DFT results

DD-RSH-CAM with spin-orbit coupling predicts that SrMg(TeO₃)₂ (space group No. 62) has a calculated band gap of 4.54 eV.

HSE06 predicts that Hf₂CoCuSn₂ (space group No. 112) has a calculated band gap of 0.44 eV.